Simulation summary

Within r2SCAN+rVV10, RbP<sub>11</sub> (P2<sub>1</sub>/m) is found to have an average volume of rubidium atoms by Bader partitioning of 28.2 Å3 and an average volume of phosphorus atoms by Bader partitioning of 23.2 Å3.
CaPtCuAl<sub>5</sub> (Imm2) was studied in DFT-r2SCAN, where its DOS at E<sub>F</sub> equals 0.24 per eV per atom.
UTiF7 (P21) was studied in r2SCAN+U, where its opposite-spin valence band edge below the VBM equals 4.32 eV and its onset of opposite-spin states above the bottom of the conduction band equals 0.90 eV.
Within DFT-r2SCAN, Ca<sub>3</sub>Pd<sub>4</sub>Si<sub>4</sub> (Immm) is found to have a d<sub>NN</sub>(Si–Si) of 2.31 Å, a distance between the nearest palladium and silicon atoms of 2.38 Å, a distance between the nearest calcium and silicon atoms of 3.15 Å and a distance between the nearest calcium and palladium atoms of 3.17 Å.
Within DFT-r2SCAN, Sr<sub>2</sub>Rh<sub>2</sub>ZnIn (Ibam) is found to have an average volume of strontium atoms by Bader partitioning of 21.3 Å3, an average volume of rhodium atoms by Bader partitioning of 31.9 Å3, an average volume of zinc atoms by Bader partitioning of 15.8 Å3 and an average volume of indium atoms by Bader partitioning of 20.6 Å3.
Within DFT-r2SCAN, HfTiInC (P-6m2) is found to have an abs. cross section per particle volume (small sphere in water, 400–700 nm) of 15 μm²/μm³ and an abs. cross section per particle volume (small sphere in water, 700–1350 nm) of 5.2 μm²/μm³.
ScZrTi<sub>2</sub>N<sub>4</sub> (P2/m) was studied in DFT-r2SCAN, where its volume per atom equals 10.6 Å^3/atom.
Within r2SCAN+rVV10, C12H15Cl2O4P (P21) is found to have an EFG tensor eigenvalue V<sub>zz</sub> for P of 6.09 ×10²¹ V/m² and an EFG asymmetry parameter η at the P site of 0.79.
Within DFT-r2SCAN, Y<sub>3</sub>NiSn<sub>3</sub>Ge<sub>2</sub> (P-62m) is found to have a heat of formation of -0.63 eV atom⁻¹.
Within DFT-r2SCAN, NiMn<sub>2</sub>Te<sub>4</sub> (Fd-3m) is found to have a Fermi-level density of states g(E<sub>F</sub>) in the presence of SOC of 0.58 per eV per atom.
Within DFT-HSE06, AgAsO<sub>3</sub> (C2/m) is found to have a theoretical electronic band gap of 1.99 eV.
Cu2HfSeS2 (C2/m) was studied in r2SCAN with spin–orbit coupling, where its SOC-induced valence-band spin splitting equals 0.00 meV, its VB spin-splitting coefficient α equals 0.00 eV Å, its spin-splitting energy ΔE (CB) equals 0.00 meV and its conduction-band spin-splitting coefficient α equals 0.00 eV Å.